When monoclinic Nb₄W₂C₃ (niobium tungsten carbide) (space group #12) is calculated with GGA-PBEsol, the density of states within about 0.2 eV of the Fermi level is 0.418 states/eV per atom.

We ran SevenNet-l3i5 (machine-learned potential) on rhombohedral Li₂NbSbO₆ (space group #148) and found that its formation energy is -2.1 eV/atom.